DFT results

Calculations on Cd<sub>2</sub>YNbO<sub>6</sub> in Fm-3m with LDA yield a lowest zone-center optical phonon frequency (negative if imaginary) of -328.5 cm^-1.
With PBEsol, we obtain for Cd<sub>2</sub>GeSiO<sub>6</sub> in R3 (+2.4% uniaxial strain parallel to [0001]) a strain energy of 3.917 meV atom⁻¹ and a uniaxial stress (tension positive) of 4.822 GPa.